Within HSE (25% exact exchange in Si, 33% in Ge) defect energies with mass action, Ge, doped with 10^20.02 cm⁻³ Ga, grown at 650 °C (remark: an upper limit) is found to have a log10 of the compensating charge density in cm⁻³ of 12.
The (001) facet of Sn2OS in P4/nmm was studied in r2SCAN+rVV10, where its ionization energy (IE) calculated with a semilocal XC functional equals 4.60 eV and its semi-local DFT electron affinity (EA) equals 3.28 eV.
Within r2SCAN, Ag2Si2O5 in Ccc2 is found to have a r2SCAN high-frequency relative permittivity of 3.09.
Within r2SCAN, SD-Li2PO2N is found to have an EST(h⁺) of 0.86 eV and a STH level depth of 2.01 eV.
the ruthenium (10-12) twin boundary decorated with beryllium was studied in VASP (PBEsol), where its interface separation work (W_sep) equals 6.18 J/m^2, its Rice–Wang embrittling potency equals 0.296 eV per solute, its segregation energy of the most weakly bound segregant equals -1.19 eV and its excess free volume per unit boundary area equals 0.310 Å.
the gadolinium iron iodide Gd2Fe2I in P-6m2 (face: (0 0 1)) was studied in PET-OMat, on slabs that it relaxed and DFT didn't, where its average surface energy of the equilibrium crystal shape from slabs relaxed only with a machine-learning potential equals 0.30 J/m^2, its area fraction of the dominant facet family in the Wulff shape (slabs relaxed by MLIP only) equals 57 %, its Wulff shape flatness (slabs relaxed with an MLIP only) equals 1.97, its equilibrium morphology elongation from slabs optimized solely with a machine-learned force field equals 1, its sphericity Ψ of the Wulff construction from MLIP-relaxed slabs without DFT relaxation equals 0.86 and its fraction of the equilibrium crystal shape covered by {001} facets, from slabs relaxed only with a machine-learned potential equals 43 %.
Within PBE, SrCu5 in P6/mmm is found to have a crystallographic density Dx of 6.90 g cm⁻³, an energy relative to competing phases of -19 meV per atom, a cohesion energy of 3.28 eV per atom and a D(EF) of 0.48 per eV per atom.
Within r2SCAN+rVV10, the lanthanum lutetium silicide LaLuSi in I4/mmm is found to have an atomic volume of 27 Å3/atom.
the gadolinium platinum phosphide GdPtP in P-6m2 was studied in r2SCAN, where its ΔHf equals -1.5 eV per atom.
LuBiO4 in Cmmm was studied in r2SCAN+rVV10, where its net magnetization equals 0.0 Bohr magnetons per atom.
Within r2SCAN+U, the calcium nickel oxide Ca2Ni2O5 in C2 is found to have a crystallographic density Dx of 3.68 g cm⁻³.
Within r2SCAN+rVV10, the (110) facet of thorium tin boride Th3SnB in Pm-3m is found to have an E_vac − EF of 2.6 eV.
GaSb was studied in golden rule on k·p from HSE with spin-orbit coupling, exact exchange interpolated by composition, where its radiative recombination constant B equals 1.79 10⁻¹⁰ cm³/s.
Within HSE06, the sodium vanadium oxide Na4V2O7 in P212121 is found to have a calculated VBM–CBM gap of 5.3 eV.
the palladium tin phosphide Pd5SnP in P4/mmm was studied in r2SCAN, where its atomic volume equals 16 Å3/atom.
the barium niobium oxide Ba5Nb2O10 in C2 (gap: HSE06, wavelength: 589, thickness: 500) was studied in r2SCAN with independent particles and HSE06's gap, where its spread in the absorption edge across light polarizations equals 0.12 eV, its α at λ = 589 nm equals 0.00 per μm, its photovoltaic efficiency limit for an absorber thickness of 500 nm equals 0.0 %, its ion-clamped dielectric constant within the independent-particle approximation (IPA) equals 4.23 and its Abbe no. equals 28.1.